* tetragonal SrMnAs2 (P4/nmm, no. 129): r²SCAN plasma frequency 3.31 eV, rms Fermi velocity 6.92 ×10⁵ m/s, resistivity times mean free path 48.9 ×10⁻¹⁶ Ω m², lowest plasma frequency 0.17 eV, highest plasma frequency 4.06 eV, resistivity times mean free path along best axis 33.0 ×10⁻¹⁶ Ω m²
* La5As4Se (Immm): r2SCAN+rVV10 plasma frequency 2.90 eV, rms Fermi velocity 6.45 ×10⁵ m/s, resistivity times mean free path 38.8 ×10⁻¹⁶ Ω m², lowest plasma frequency 2.68 eV, highest plasma frequency 3.10 eV, resistivity times mean free path along best axis 33.6 ×10⁻¹⁶ Ω m²
* orthorhombic Ba2In3Ge (Pmm2, no. 25): r²SCAN plasma frequency 2.54 eV, rms Fermi velocity 4.58 ×10⁵ m/s, resistivity times mean free path 36.0 ×10⁻¹⁶ Ω m², lowest plasma frequency 2.30 eV, highest plasma frequency 2.75 eV, resistivity times mean free path along best axis 32.6 ×10⁻¹⁶ Ω m²
* orthorhombic Ti3Mn2RuSi3 (Amm2, no. 38): r²SCAN plasma frequency 2.55 eV, rms Fermi velocity 2.72 ×10⁵ m/s, resistivity times mean free path 22.3 ×10⁻¹⁶ Ω m², lowest plasma frequency 0.74 eV, highest plasma frequency 3.91 eV, resistivity times mean free path along best axis 10.3 ×10⁻¹⁶ Ω m²
* RhPtAl (I4mm): r²SCAN plasma frequency 6.21 eV, rms Fermi velocity 6.91 ×10⁵ m/s, resistivity times mean free path 8.96 ×10⁻¹⁶ Ω m², lowest plasma frequency 5.43 eV, highest plasma frequency 6.56 eV, resistivity times mean free path along best axis 8.02 ×10⁻¹⁶ Ω m²
* ScMgCuAg (F-43m): r²SCAN plasma frequency 5.73 eV, rms Fermi velocity 6.12 ×10⁵ m/s, resistivity times mean free path 9.65 ×10⁻¹⁶ Ω m²
* tetragonal V4CoIr5 (P4/mmm, no. 123): r²SCAN plasma frequency 6.01 eV, rms Fermi velocity 4.39 ×10⁵ m/s, resistivity times mean free path 6.46 ×10⁻¹⁶ Ω m², lowest plasma frequency 4.28 eV, highest plasma frequency 6.71 eV, resistivity times mean free path along best axis 5.09 ×10⁻¹⁶ Ω m²
* orthorhombic Rh5ZnGa6 (Immm, no. 71): r²SCAN plasma frequency 4.59 eV, rms Fermi velocity 6.82 ×10⁵ m/s, resistivity times mean free path 16.8 ×10⁻¹⁶ Ω m², lowest plasma frequency 3.09 eV, highest plasma frequency 5.82 eV, resistivity times mean free path along best axis 11.0 ×10⁻¹⁶ Ω m²
* tetragonal Sc5Pt4Al (P4/mmm, no. 123): r²SCAN plasma frequency 5.52 eV, rms Fermi velocity 6.10 ×10⁵ m/s, resistivity times mean free path 10.7 ×10⁻¹⁶ Ω m², lowest plasma frequency 4.42 eV, highest plasma frequency 5.99 eV, resistivity times mean free path along best axis 9.54 ×10⁻¹⁶ Ω m²
* IrGe (P63/mmc): r²SCAN plasma frequency 6.88 eV, rms Fermi velocity 9.37 ×10⁵ m/s, resistivity times mean free path 9.89 ×10⁻¹⁶ Ω m², lowest plasma frequency 5.86 eV, highest plasma frequency 7.34 eV, resistivity times mean free path along best axis 8.90 ×10⁻¹⁶ Ω m²
* CuZn2Ga (P4/mmm): r²SCAN plasma frequency 8.85 eV, rms Fermi velocity 12.6 ×10⁵ m/s, resistivity times mean free path 8.33 ×10⁻¹⁶ Ω m², lowest plasma frequency 6.88 eV, highest plasma frequency 9.68 eV, resistivity times mean free path along best axis 7.03 ×10⁻¹⁶ Ω m²
* tetragonal HfZr2Ga (P4/mmm, no. 123): r²SCAN plasma frequency 4.05 eV, rms Fermi velocity 4.31 ×10⁵ m/s, resistivity times mean free path 13.2 ×10⁻¹⁶ Ω m², lowest plasma frequency 3.87 eV, highest plasma frequency 4.13 eV, resistivity times mean free path along best axis 12.8 ×10⁻¹⁶ Ω m²
* hexagonal Ca2Zn6Ge3 (P-62m, no. 189): r²SCAN plasma frequency 3.10 eV, rms Fermi velocity 6.08 ×10⁵ m/s, resistivity times mean free path 32.9 ×10⁻¹⁶ Ω m², lowest plasma frequency 2.20 eV, highest plasma frequency 4.38 eV, resistivity times mean free path along best axis 17.3 ×10⁻¹⁶ Ω m²
* trigonal YMgRh2Si2 (P-3m1, no. 164): r²SCAN plasma frequency 4.92 eV, rms Fermi velocity 6.43 ×10⁵ m/s, resistivity times mean free path 13.5 ×10⁻¹⁶ Ω m², lowest plasma frequency 3.98 eV, highest plasma frequency 5.33 eV, resistivity times mean free path along best axis 11.9 ×10⁻¹⁶ Ω m²
* Sc2Hf2Al (Cmcm): r²SCAN plasma frequency 1.91 eV, rms Fermi velocity 1.94 ×10⁵ m/s, resistivity times mean free path 28.5 ×10⁻¹⁶ Ω m², lowest plasma frequency 1.25 eV, highest plasma frequency 2.20 eV, resistivity times mean free path along best axis 22.0 ×10⁻¹⁶ Ω m²
* Tl3Ce2VSe6 (C2/m): r2SCAN+rVV10 plasma frequency 0.59 eV, rms Fermi velocity 0.51 ×10⁵ m/s, resistivity times mean free path 135 ×10⁻¹⁶ Ω m², lowest plasma frequency 0.08 eV, highest plasma frequency 0.99 eV, resistivity times mean free path along best axis 51.5 ×10⁻¹⁶ Ω m²